DFT results

At the rev-vdW-DF2//r2SCAN+rVV10 level, the reaction O-Ni(C5H5)* + H2 → O-NiH* + CpH (co-reactant's ligand exchange; following O-H* + NiCp2 → O-Ni(C5H5)* + CpH; the grafted Ni is bonded to one O of the surface) on hydroxylated (101) surface of α-cristobalite SiO2, 4.9 OH nm⁻², all single silanols (1.63 nm² slab cell) (remark: not checked against measurements) shows a pre-reaction adsorption energy, negative when bound of -0.08 eV, an overall reaction energy, from separated reactants to separated products of 1.96 eV, a reaction energy at the most stable site found, from separated reactants to separated products of 1.92 eV, a reaction energy to the adsorbed product state, referenced to the separated reactants, before desorption of -0.32 eV and an energy required to desorb the gaseous product of 2.28 eV.